r2SCAN+D3(BJ) run on monoclinic Ge1 S3 Se5 Sn3 in Pm, no. 6, Cl-on-Se substitution (site 1 of 5), 1/10 substitution finished: unit cell dimension a = 6.419 angstrom, b-axis length = 3.720 angstrom, lattice parameter c = 12.26 angstrom, ⟨dNN⟩ (dopant site, 3-fold coordination) = 2.755 angstrom, relative change in mean atomic volume = 0.360 %
HSE06 run on H2FePO5 in C2/c, Ni substituting for Fe, 1 in 4 (remark: not the ground state) finished: unit cell dimension a = 6.670 angstrom, b-axis length = 7.752 angstrom, lattice parameter c = 7.364 angstrom, ⟨dNN⟩ (dopant site, 6-fold coordination) = 1.982 angstrom, relative change in mean atomic volume = -1.633 %
r2SCAN run on hexagonal SrZn2 intermetallic in P6_3/mmc, no. 194, Cd-on-Zn substitution (6-fold site), 1/24 substitution finished: unit cell dimension a = 5.883 angstrom, lattice parameter c = 8.993 angstrom, ⟨dNN⟩ (dopant site, 6-fold coordination) = 2.808 angstrom, relative change in mean atomic volume = 0.999 %
r2SCAN run on orthorhombic HfZr5In6 intermetallic in Immm, no. 71 finished: unit cell dimension a = 4.434 angstrom, b-axis length = 8.885 angstrom, lattice parameter c = 13.31 angstrom
r2SCAN run on Mn4Co5Ni in P4/mmm, Fe substituting for Mn (14-fold site), 12.5% Fe finished: unit cell dimension a = 2.849 angstrom, lattice parameter c = 14.14 angstrom, ⟨dNN⟩ (dopant site, 14-fold coordination) = 2.625 angstrom, relative change in mean atomic volume = -0.141 %
r2SCAN run on C15 TiCo2 in Fd-3m, no. 227, Mg-on-Co substitution, 1/16 substitution finished: unit cell dimension a = 6.634 angstrom, ⟨dNN⟩ (dopant site, 6-fold coordination) = 2.406 angstrom, relative change in mean atomic volume = 2.567 %
r2SCAN run on TiVC2 in P63/mmc finished: unit cell dimension a = 2.994 angstrom, lattice parameter c = 9.764 angstrom, ρ = 5.381 g/cc, mean NN distance = 2.104 angstrom, shortest interatomic distance d_min = 2.092 angstrom
r2SCAN+rVV10 run on NbW2MoTe8 in P3m1 finished: unit cell dimension a = 3.576 angstrom, lattice parameter c = 28.27 angstrom
r2SCAN run on monoclinic Cu2 Se3 Si1 Te1 Zn1 in Cm, no. 8 finished: unit cell dimension a = 8.016 angstrom, b-axis length = 7.932 angstrom, lattice parameter c = 6.886 angstrom
r2SCAN run on rhombohedral Y3Pd2 intermetallic in R-3, no. 148, Hf-on-Y substitution (10-fold site), 1/18 substitution finished: unit cell dimension a = 8.698 angstrom, lattice parameter c = 16.66 angstrom, ⟨dNN⟩ (dopant site, 10-fold coordination) = 3.095 angstrom, relative change in mean atomic volume = -1.136 %
r2SCAN run on Sc4Rh2PtGa in R-3m, Zn substituting for Ga, 1 in 4 finished: unit cell dimension a = 4.605 angstrom, lattice parameter c = 22.70 angstrom, ⟨dNN⟩ (dopant site, 8-fold coordination) = 2.833 angstrom, relative change in mean atomic volume = -0.180 %
r2SCAN run on rock-salt TaC in Fm-3m, In substituting for Ta, 1 in 27 finished: unit cell dimension a = 4.473 angstrom, ⟨dNN⟩ (dopant site, 6-fold coordination) = 2.297 angstrom, relative change in mean atomic volume = 0.718 %
r2SCAN run on rhombohedral FeCo3PtNi3 intermetallic in R-3m, no. 166, Al-on-Fe substitution, 1/4 substitution finished: unit cell dimension a = 5.055 angstrom, lattice parameter c = 12.50 angstrom, ⟨dNN⟩ (dopant site, 12-fold coordination) = 2.557 angstrom, relative change in mean atomic volume = 0.171 %
r2SCAN run on hexagonal thallium indium antimonide (TlInSb4) in P6/mmm, no. 191 finished: unit cell dimension a = 5.485 angstrom, lattice parameter c = 6.778 angstrom
r2SCAN run on orthorhombic Cd1 Cu2 S2 Se2 Si1 in Fmm2, no. 42 finished: unit cell dimension a = 7.890 angstrom, b-axis length = 7.928 angstrom, lattice parameter c = 10.58 angstrom
r2SCAN+rVV10 run on alpha-HgS, Hf-on-Hg substitution, 1/12 substitution finished: unit cell dimension a = 4.020 angstrom, lattice parameter c = 9.870 angstrom, ⟨dNN⟩ (dopant site, 2-fold coordination) = 2.499 angstrom, relative change in mean atomic volume = 2.057 %
PBEsol run on Li3SbO4 in P2/c, S substituting for O (6-fold site), 4.17% S finished: unit cell dimension a = 5.208 angstrom, b-axis length = 6.158 angstrom, lattice parameter c = 5.183 angstrom, ⟨dNN⟩ (dopant site, 6-fold coordination) = 2.329 angstrom, relative change in mean atomic volume = 4.011 %
PBEsol run on PtAg5 in Pm finished: unit cell dimension a = 2.853 angstrom, b-axis length = 4.667 angstrom, lattice parameter c = 7.500 angstrom, ρ = 12.46 g/cc, mean NN distance = 2.808 angstrom, avg. distance from Pt to its 12 NNs = 2.837 angstrom
r2SCAN run on rhombohedral Cu4Al3 intermetallic in R-3, no. 148 finished: unit cell dimension a = 10.98 angstrom, lattice parameter c = 5.080 angstrom
r2SCAN run on tetragonal NbRuIr2 intermetallic in P4/mmm, no. 123, Ni-on-Ir substitution, 1/16 substitution finished: unit cell dimension a = 3.867 angstrom, lattice parameter c = 3.907 angstrom, ⟨dNN⟩ (dopant site, 12-fold coordination) = 2.725 angstrom, relative change in mean atomic volume = -0.640 %
r2SCAN run on tetragonal CoPdNi2 intermetallic in P4/mmm, no. 123, Mn-on-Co substitution, 1/8 substitution finished: unit cell dimension a = 2.591 angstrom, lattice parameter c = 7.071 angstrom, ⟨dNN⟩ (dopant site, 12-fold coordination) = 2.527 angstrom, relative change in mean atomic volume = 0.890 %
r2SCAN run on tetragonal hafnium cobalt silicide (HfCoSi) in P4/nmm, no. 129, Cu-on-Co substitution, 1/8 substitution finished: unit cell dimension a = 3.710 angstrom, lattice parameter c = 6.334 angstrom, ⟨dNN⟩ (dopant site, 4-fold coordination) = 2.362 angstrom, relative change in mean atomic volume = 0.487 %
r2SCAN run on triclinic strontium lanthanum copper selenide (SrLaCuSe3) in P-1, no. 2 finished: unit cell dimension a = 4.180 angstrom, b-axis length = 8.881 angstrom, lattice parameter c = 9.102 angstrom
r2SCAN run on wurtzite ZnS in P63mc, Ca substituting for Zn, 1 in 18 finished: unit cell dimension a = 3.844 angstrom, lattice parameter c = 6.291 angstrom, ⟨dNN⟩ (dopant site, 4-fold coordination) = 2.628 angstrom, relative change in mean atomic volume = 2.722 %
r2SCAN run on tetragonal cobalt zirconium silicide (Co2ZrSi2) in I4/mmm, no. 139, Cd-on-Zr substitution, 1/5 substitution finished: unit cell dimension a = 3.739 angstrom, lattice parameter c = 9.576 angstrom, ⟨dNN⟩ (dopant site, 16-fold coordination) = 2.970 angstrom, relative change in mean atomic volume = 0.807 %
r2SCAN run on BaPdO3 in C2/m finished: unit cell dimension a = 10.02 angstrom, b-axis length = 5.699 angstrom, lattice parameter c = 5.325 angstrom, ρ = 6.480 g/cc, mean NN distance = 2.160 angstrom, conventional unit cell angle β = 100.3 degrees
r2SCAN run on BaIrNiCu in R3m, Ag substituting for Ir, 1 in 8 finished: unit cell dimension a = 4.257 angstrom, lattice parameter c = 16.19 angstrom, ⟨dNN⟩ (dopant site, 6-fold coordination) = 2.531 angstrom, relative change in mean atomic volume = 0.901 %
r2SCAN run on hexagonal tantalum nitride (TaN) in P-62m, no. 189 finished: unit cell dimension a = 5.210 angstrom, lattice parameter c = 2.913 angstrom, ρ = 14.18 g/cc, mean NN distance = 2.085 angstrom, shortest interatomic distance d_min = 2.043 angstrom; vs lab value: a = 5.191, c = 2.906 Å (ε, hexagonal), density = 14.36 g/cm³ (hexagonal, theoretical density)
r2SCAN run on Si5C in P2/m, Sb substituting for Si (site 3 of 5), 1 in 20 finished: unit cell dimension a = 6.318 angstrom, b-axis length = 3.648 angstrom, lattice parameter c = 8.802 angstrom, ⟨dNN⟩ (dopant site, 4-fold coordination) = 2.527 angstrom, relative change in mean atomic volume = 2.232 %
r2SCAN run on trigonal barium strontium aluminum oxide (BaSrAl4O8) in P-31m, no. 162 finished: unit cell dimension a = 5.270 angstrom, lattice parameter c = 7.904 angstrom
HSE06 run on NaInGe2O6 in C2/c, P substituting for O (2-fold site), 1 in 24 finished: unit cell dimension a = 10.32 angstrom, b-axis length = 9.284 angstrom, lattice parameter c = 5.704 angstrom, ⟨dNN⟩ (dopant site, 2-fold coordination) = 2.240 angstrom, relative change in mean atomic volume = 2.412 %
r2SCAN run on rhombohedral Sc4RuRh2Sn intermetallic in R-3m, no. 166 finished: unit cell dimension a = 4.632 angstrom, lattice parameter c = 23.16 angstrom